DFT results

[MACE-MPA-0 (machine-learned potential)] ZnTiTaSi (Fmmm) (remark: doubtful: the cell and its end members may not have kept one structure): E_mix (ref. Ti2ZnSi and Ta2ZnSi, both Pmmm) = -19.54 meV per atom
[PBEsol] Zn2TiTa3Si2 (Fmm2) (remark: doubtful: the cell and its end members may not have kept one structure): E_mix (ref. Ti2ZnSi and Ta2ZnSi, both Pmmm) = -16.79 meV per atom